Simulation summary

Am2O2Cl (space group P-3m1) was studied in r2SCAN, where its mean Bader basin volume (Am) equals 20.6 Å³, its mean Bader basin volume (O) equals 14.1 Å³ and its mean Bader basin volume (Cl) equals 27.9 Å³. Within r2SCAN+rVV10, Ca2LaN (space group P4/nmm) is found to have a mean Bader basin volume (Ca) of 31.3 Å³, a mean Bader basin volume (La) of 23.6 Å³ and a mean Bader basin volume (N) of 17.9 Å³.